Calculations on a Sn atom (bonded to O of the surface) of reacted SnCl4 (split into Cl3Sn (on O and Ru) and Cl (on Ru)) on (2×2)-O_hcp/Ru(0001) at θ_O = 0.25 (surface concentration Γ = 0.99 nm⁻²) with PBEsol ΔSCF on r²SCAN+rVV10 geometries (remark: not checked against measurements; other products may be lower) yield a XPS chemical shift of Sn 3d5/2 vs. Sn bonded to 4 Cl in SnCl4(g) (adsorbate-free surface work function added) of -3.00 eV.
With rev-vdW-DF2, we obtain for *Al(C2H5)3I + *TiI3 → *Al(C2H5)2I + *Ti(C2H5)I3 on Al-terminated Al3Ti(110) (remark: the barrier may be too low, as DFT didn't follow the whole path) an aluminum-carbon distance in the activated complex (bond being broken) of 2.83 Å, a C-Ti separation at the saddle point for the nascent bond of 3.21 Å, a ν_imag of the transition state (magnitude, slab frozen) of 36 cm^-1, a net QTAIM charge on the adsorbate in the transition state of -1.54 e and a zero-point energy contribution to the forward activation barrier of 0.00 eV.
Calculations on the model's 6 O atoms bonded to one In and one Si in the amorphous SiO2 in a stack of amorphous SiO2 on amorphous InGaZnO4 with PBEsol on HSE06 geometries (remark: atoms' shifts narrowly missed their lab check; one small model of the interface; includes this model's interface dipole) yield an average initial-state oxygen 1s core-level binding energy shift with respect to the mean line position within the amorphous InGaZnO4 of -1.06 eV, an initial-state O 1s XPS shift (minimum, referenced to the average peak position inside the amorphous InGaZnO4 film) of -1.60 eV and a highest O 1s core-level BE shift excluding final-state effects, referenced to the mean line inside the amorphous InGaZnO4 of -0.38 eV.
Calculations on oxygen vacancy in TiN(001)/m-HfO2(010)/TiN(001) stack with 7.5 extra O atoms per nm² (interface 2, 2.1 Å from the electrode's outermost plane, site bonded to 2 Hf and 1 Ti, 9.4×10¹³ /cm²) with DFT-HSE06 (remark: one site in one model; includes a wider rearrangement of the stack; only its sign was checked against measurements) yield an electron injection barrier shift (positive = EWF increase) of -0.11 eV.
With a mean-field microkinetic model on r²SCAN+rVV10//rev-vdW-DF2 (worse than guessing on published processes), we obtain for thermal ALD of Mo on Mo(321) from MoF6, then H2 (doses: 10 Pa for 2 s then 100 Pa for 10 s, with 5 s purges) (remark: this model missed its lab check; every site acts as a step edge in the model; no growth of Mo; that may be false, as this functional puts deposition too far uphill) a net Mo gain per ALD cycle at a substrate temperature of 300 °C of 0.00 atoms/nm².
Calculations on free-standing 2H-WS2 monolayer with an adsorbed Cr atom with DFT-HSE06 (remark: such values missed their lab check) yield a (+1/0) CTL above the VBM of 1.57 eV, a donor ionization energy (+1/0) of 0.79 eV and a charge-state transition energy E(+1/0) on the absolute vacuum scale of -4.54 eV.
With DFT-PBEsol, we obtain for wurtzite-structure AlN containing 4.17 at.% zinc and 4.17 at.% silicon relative to total cations (stress-free, one Al44Zn2Si2N48 SQS, most favourable unconstrained ferroelectric reversal path identified in a cell of 48 f.u.) (remark: not checked against measurements) a polarisation switching barrier of 90.2 meV per formula unit.
Calculations on an unsupported (101) nanosheet comprising 8 cationic layers of orthorhombic Pca21-ZrO2 (polar axis: c, cell area: 37 Å², HCl uptake: 1 per face per cell, face labels: as-cut polarization) with r²SCAN+rVV10 (remark: not checked against measurements; the film left that phase as it relaxed, and what it became depends on the search; sensitive to the arrangement of H) yield an electron potential energy in vacuum outside the positive polar surface minus that outside the negative one of 0.79 eV.
With DFT-PBEsol, we obtain for antipolar orthorhombic (Pbca) ZrO2 with Ce on 6.25% of the cation sites (clamped to the polar phase's (111) plane at +2% biaxial strain, in its own lowest orientation, one quasi-random Zr30Ce2O64 cell) (remark: not checked against measurements) a total energy relative to the ferroelectric orthorhombic (Pca2_1) film of -1.5 meV per formula unit.
Calculations on interstitial Ni in YAl3N4 (Cm) (an ordered alloy) with DFT-HSE06 (remark: a lower state may be missing; less sure for a partly filled d or f shell; the host's gap may be too narrow; this method missed its lab check) yield a (+2/+1) CTL above the VBM of 1.01 eV, a (+2/+1) CTL below the CBM of 2.73 eV, a (+1/0) CTL above the VBM of 2.26 eV and a donor ionization energy (+1/0) of 1.48 eV.
Calculations on O at a vacancy trap site in cobalt (Co) (#194) (ferromagnetic, O coordinated by 5 Co, including the vacancy formation energy, referenced to H2O with H2 released) with RPBE (remark: not checked against measurements) yield a solution energy without ZPE correction of 3.36 eV and a solution energy E_sol including zero-point energy of 3.14 eV.
With DFT-PBEsol, we obtain for the band of the skeletal bend at Hf bonded to three Cl and two O (mixed with the antisymmetric Hf-O stretch of O bonded to three Hf; skeletal bend at Hf bonded to Cl and six O; the higher in wavenumber of 2 such; one mode per cell) at the reacting site after the step HfCl4 → HfCl3* + Cl* on (-111)-oriented monoclinic HfO2 with a bare surface (cell area 1.3 nm²) (remark: not checked against measurements; the product may have lower forms; less sure, as it couples to atoms that were held; rough, from few k-points) an IR intensity per cell summed over both in-plane directions of 130 km/mol.
With DFT-r2SCAN, we obtain for an H atom (of a hydroxyl; nearest O at 0.976 and 1.97 Å; its O has Zn at 2.05 Å (which has 5 O), Zn at 2.11 Å (5 O), In at 2.23 Å (5 O)) at interstitial H (charge -1; as a hydroxyl; nearest metals Zn at 2.5 Å, Zn at 2.6 Å, Ga at 2.7 Å, In at 2.8 Å and Ga at 3.0 Å) in amorphous In-Ga-Zn oxide (In:Ga:Zn = 2:1:1) (remark: such values missed their lab check, which had only other elements; a learned potential made the glass; the structure isn't a minimum in HSE06; metals trap two of the electrons, and in HSE06 such forms are almost never as stable as charge +1; includes a lasting rearrangement of the glass) a nuclear quadrupole coupling constant C_Q of ²H of 0.261 MHz and an EFG asymmetry parameter η of 0.01.
With r²SCAN+rVV10, we obtain for SiHMe3 adsorbed on bare Cu(111) (molecular adsorption, coverage 1.14 nm⁻²) (remark: this method missed its lab check) an adsorbate binding energy Eb (more negative = stronger binding) of -0.68 eV.
With r²SCAN+rVV10, we obtain for one H2 molecule in amorphous Si46N32C26H28 (SiCN:H, [H] = 21 at.%) (static structure, most stable location in one simulation box, center-to-nearest-atom distance in undisturbed glass: 2.15 Å, shortest H···H contact: 2.15 Å) (remark: the glass is a bond-switching model; for the intact gas, which may also react with the glass) a total Bader charge of the molecule of -0.01 e, a length of the intramolecular bond (r_intra) of 0.749 Å, a largest single-atom displacement of the glass network of 0.06 Å and an energy cost of deforming the glass of 0.00 eV.
With r²SCAN+rVV10, we obtain for the reaction Al-O + NH3 → Al-NH2 + H-O of one molecule with one Al-O bond in Al2O3 glass (attack at the Al of one AlO5 unit, 1.82 Å bond taken as typical, leaving O shared by 3 Al at 118° and 132° to this bond) (remark: this method missed its lab check on reaction energies; a learned potential made the glass; other bonds change too; the search is unsure in glasses with a metal; the attacked bond doesn't fully break) an E(product) − E(empty glass) − E(free molecule) of 1.73 eV.